amorphous Hf38Al37La25 oxide
functional: r2SCAN+rVV10
remark: a learned potential made the glass
gravimetric density: 6.590 g/cm^3
elastic modulus (E): 117 GPa
mean cationic coordination number ⟨CN⟩: 5.87
mean bond length ⟨d⟩: 2.147 Å
formation energy per atom (E_form): -3.57 eV/atom

melt-quenched amorphous SiCNH (atomic ratio Si:C:N:H = 24:31:28:17, density 2.138 g/cm³)
functional: r2SCAN+rVV10
remark: a learned potential made the glass
elastic modulus (E): 130 GPa
mean coordination number: 3.26
mean bond length ⟨d⟩: 1.687 Å
formation energy per atom (E_form): -0.277 eV/atom
pressure (p): -3.6 GPa

melt-quenched amorphous GeTiOx (Ge:Ti = 89:11)
functional: r2SCAN with HSE06's shift
remark: a learned potential made the glass
calculated optical band gap Eg from the Tauc plot: 5.14 eV
RI at 633 nm: 1.680

melt-quenched amorphous Hf0.69Al0.17Y0.14O1.85
functional: r2SCAN+rVV10
remark: a learned potential made the glass
gravimetric density: 8.057 g/cm^3
elastic modulus (E): 146 GPa
mean cationic coordination number ⟨CN⟩: 6.10
mean bond length ⟨d⟩: 2.099 Å
formation energy per atom (E_form): -3.67 eV/atom

melt-quenched amorphous Sn0.6Mg0.24Ge0.16O1.76
functional: r2SCAN with HSE06's shift
remark: a learned potential made the glass
calculated optical band gap Eg from the Tauc plot: 2.71 eV
RI at 633 nm: 1.960

melt-quenched amorphous Sn0.46Al0.32In0.22O1.73
functional: r2SCAN meta-GGA
remark: a learned potential made the glass
static dielectric constant: 13.5

melt-quenched amorphous Sn0.52Zn0.32W0.16O1.84
functional: r2SCAN with HSE06's shift
remark: a learned potential made the glass
calculated optical band gap Eg from the Tauc plot: 3.06 eV
RI at 633 nm: 2.041

melt-quenched amorphous SiBH (atomic ratio Si:B:H = 30:43:27, density 2.060 g/cm³)
functional: r2SCAN+rVV10
remark: a learned potential made the glass
elastic modulus (E): 107 GPa
mean coordination number: 5.20
mean bond length ⟨d⟩: 1.960 Å
formation energy per atom (E_form): 0.124 eV/atom
pressure (p): 3.0 GPa

melt-quenched amorphous Sn0.37In0.3Ga0.2Zn0.13O1.62
functional: r2SCAN with HSE06's shift
remark: a learned potential made the glass
RI at 633 nm: 2.046

amorphous Zr53Mg47 oxynitride with 46% N
functional: r2SCAN meta-GGA
remark: a learned potential made the glass
static dielectric constant: 20.8

melt-quenched amorphous hafnium aluminum strontium oxynitride (Hf0.78Al0.17Sr0.05O1.156N0.472)
functional: r2SCAN+rVV10
remark: a learned potential made the glass
gravimetric density: 8.722 g/cm^3
elastic modulus (E): 148 GPa
mean cationic coordination number ⟨CN⟩: 5.89
mean bond length ⟨d⟩: 2.124 Å
formation energy per atom (E_form): -3.01 eV/atom

melt-quenched amorphous Se0.48Ge0.4In0.12
functional: r2SCAN meta-GGA
remark: a learned potential made the glass
static dielectric constant: 26.5

melt-quenched amorphous Si0.51Y0.37P0.12O1.88
functional: r2SCAN meta-GGA
remark: a learned potential made the glass
static dielectric constant: 8.28

melt-quenched amorphous Sb0.55Se0.28Ge0.09Te0.08
functional: r2SCAN with HSE06's shift
remark: a learned potential made the glass
RI at 1550 nm: 4.862

melt-quenched amorphous Y0.44Hf0.36Al0.2O1.68
functional: r2SCAN meta-GGA
remark: a learned potential made the glass
static dielectric constant: 17.3

amorphous Ta90Al10 oxide
functional: r2SCAN with HSE06's shift
remark: a learned potential made the glass
calculated optical band gap Eg from the Tauc plot: 4.70 eV
RI at 633 nm: 2.053